Calculated properties

crystalline TaTiN2 on amorphous ZrO2 with 2 O/nm² between them by r²SCAN (remark: a learned potential made the glass; this method failed its lab check) → metal gate effective work function 4.050 eV
Nb3W on amorphous ZrO2 by r²SCAN (remark: a learned potential made the glass; this method failed a lab check: effective work function on HfO₂) → metal gate effective work function 3.937 eV
largely disordered ReZr on HfO2, interfacial oxygen 4.5 nm⁻² by r²SCAN (remark: a learned potential made the glass; this method failed its lab check) → metal gate effective work function 3.815 eV
MoSb on SiO2 by r²SCAN (remark: a learned potential made the glass) → metal gate effective work function 4.439 eV, electrode work function (WF) after interface cleavage 4.464 eV, work of separation W_sep without relaxation 0.023 J m⁻²